First-principles data

AlGaN2 [P3m1, #156] (P3m1 ordering, 50% unlike pairs) was studied in PBE, where its energy difference ΔE with respect to the P3m1 arrangement having 17% dissimilar-atom pairs equals 1.641 meV atom⁻¹.
Within MACE-MPA-0+D3(BJ) (machine-learned potential), Al2GaN3 [P3m1, #156] (P3m1 ordering, 33% unlike pairs) is found to have an energy difference ΔE with respect to the P3m1 arrangement having 17% dissimilar-atom pairs of 1.697 meV atom⁻¹.
Within PBEsol, ZnMg2O3 [P3m1, #156] (P3m1 ordering, 33% unlike pairs) is found to have an energy difference ΔE with respect to the P3m1 arrangement having 17% dissimilar-atom pairs of -2.810 meV atom⁻¹.